Simulation summary

DFT-r2SCAN run on CuSnBiSe3 in P21/m, (001) surface, 8.8 Å film finished: surface energy = 0.18 J/m²
DFT-PBEsol run on Zn2SiO4-V in Imma, Se substituting for O (site 1 of 4), 1 in 16 finished: substitution energy = 5.54 eV
r²SCAN+rVV10 run on intermetallic HfPdCu in P4/nmm, Ag at the Pd position, 1 out of 8 finished: density of states within about 0.4 eV of the Fermi level = 0.297 states/eV per atom
MS1 run on In3GaPSb3 in R3m, neutral Ga interstitial, 32-atom cell finished: density of states within about 0.4 eV of the Fermi level = 0.144 states/eV per atom